Formula & System & Theory & Remark & Harmonic wavenumber [cm-1] \\
\hline
H-terminated Si(100)-(2×1) (one H per dimer atom) & band of the antisymmetric deformation of CH3 bonded to N (the higher in wavenumber of 2 such; one mode per cell) at the reacting site after the step Si-H* + Hf(NEtMe)4 → Si-NEtMe* + HfH(NEtMe)3, cell covering 1.2 square nanometres & rev-vdW-DF2 & the product may have lower forms & 1456 \\
amorphous SiO$_2$ slab bearing 4.1 OH per square nanometer of surface & band of the O-H stretch of hydrogen-bonded OH bonded to Si (the highest in wavenumber of 3 such; one mode per cell) at the reacting site before the step O-H* + O-SiMe2(NMe2)* → (O)2SiMe2* + HNMe2 (earlier: SiMe2(NMe2)2 binds at O-H and loses NMe2 as HNMe2), cell covering 1.5 square nanometres & rev-vdW-DF2 & such values missed their lab check in r2SCAN+rVV10; one small patch, and a learned potential made the glass & 3504 \\
monoclinic zirconia & silicon-niobium pair (SiZr–NbZr), charge -1, C1 symmetry, local vibrational mode: the highest of 2, mainly a stretch of O-Si & RPBE at r2SCAN's lattice & its lab check passed, but had no case like this & 910 \\